Calculated properties

formula	symmetry	case	functional	remark	result
Si on Hf's site near the interface of monoclinic HfO2(001) on amorphous SiO2	-	site 0.4 Å inside monoclinic HfO₂, counted from interface 2, coordinated to 7 O	HISS	one site in one model; a metastable level in HSE06; includes a wider rearrangement of the stack; not converged with the cell's size; the same calculation in HSE06 missed its lab check	defect level (-1/-2) measured from the valence band edge of monoclinic HfO₂ 5.89 eV
diamond-cubic germanium	-	substitutional S next to the O interstitial, at the measured lattice, charge +1, spin 1/2, about C1 symmetry, nucleus: Ge with 4 Ge at 2.44 to 2.45 Å, 3.94 Å from the atom with the most spin	r²SCAN on HSE06 geometries	-	spin density integrated over the atom's Voronoi cell 0.029 electrons
diamond cubic silicon	Fd3̄m	substitutional W, charge -1, spin 1/2, about D2d symmetry, nucleus: Si with 4 Si at 2.35 to 2.36 Å, 4.52 Å from the atom with the most spin, mean of 8 alike	DD-PBE0 on HSE06 geometries	the isotropic part lacks core polarization	isotropic ²⁹Si hyperfine parameter A_iso 1.54 MHz; ²⁹Si anisotropic hyperfine parameter b (with A∥ = a + 2b) -0.20 MHz
amorphous ternary oxide containing indium and gallium in a mole ratio of 1 to 1	-	O atom (bonded to 1 In and 3 Ga; 2.93 Å from the defect) at an O vacancy with one H 3.3 Å away (charge -1; as H on metal; the missing O was bonded to 1 In and 2 Ga; the metals nearest to the vacant site are In at 1.5 Å, Ga at 1.7 Å, Ga at 2.7 Å, Ga at 3.5 Å and In at 3.7 Å)	r²SCAN	such values missed their lab check; a learned potential made the glass; metals trap two of the electrons, and in HSE06 such forms are almost never as stable as charge +1	¹⁷O QCC (C_Q) 2.34 MHz; electric field gradient asymmetry parameter 0.68
Rh(acac)(CO)₂(a) → Rh(CH₃C(O)CHC(CH₂)O)(CO)₂(a) + H(a) over Rh(111) with 3.8 nm⁻² of preadsorbed CO	-	1.57 nm² cell, acac: acetylacetonate	harmonic transition-state theory on RPBE//rev-vdW-DF2	may be too fast, as any rise to the separated fragments isn't counted	lg(k_fwd/s⁻¹) at 200 °C 8.4; lg(k_fwd/s⁻¹) at 300 °C 9.1; lg(k_fwd/s⁻¹) at 400 °C 9.6; log₁₀ of the reaction probability per gas-surface collision at 300 °C, without blocking by the layer -5.5
4H-silicon carbide	-	C on the Si site next to a substitutional F impurity at the C site, at the h site of Si and the k site of C, spin moment 0 μB in charge state +1 and 1 μB in charge state 0	HISS	may be a broken-symmetry spin state; the carrier changes its orbital on the way; one vibration describes it poorly; from an extrapolated curve; such barriers missed their lab check, and real ones can be far lower	classical thermal barrier for hole capture from the 1D configuration-coordinate model, starting charge state 0 0.38 eV
diffusion of the interstitial N along the coincidence interface of RuAl(110) with Si-terminated 3C-SiC(111)	-	coincidence-site match of 13:20 surface cells, θ = 16.1°, SiC strain 0.8%, -1.3%	r²SCAN	this method missed its lab check; an idealized interface	point-defect segregation energy from bulk RuAl (negative if exothermic) -1.38 eV
the gas-phase abstraction RuCl4 + CH3 → RuCl3 + CH3Cl	-	-	CCSD(T)//ωB97X-D3(BJ)	the same calculation in ωB97M-V missed its lab check on activation energies; a ground state's spin is unsure; its basis overbinds saddles with such heavy atoms, so the barrier is probably too low	activation enthalpy ΔH‡ at 298 K (quartet pathway, relative to isolated reactants) -51.9 kJ/mol